Simulation summary

HSE06-D3(BJ)//r2SCAN+rVV10 with a ωB97M-V cluster correction predicts that the etch step (*Ge)GeH2F + H(g) → *Ge• + GeH3F(g) (H• breaking the last Ge-Ge back bond) on Ge(111) covered by 1 ML H (one per top Ge atom) (cell area 1.25 nm²) (remark: not checked against measurements) has an adsorption energy of the unreacted molecule (negative = exothermic) of 0.04 eV, a ΔEr from isolated reactants to desorbed products of -0.96 eV, a reaction energy before product desorption, relative to the separated reactants of -1.23 eV and a product desorption energy of 0.27 eV.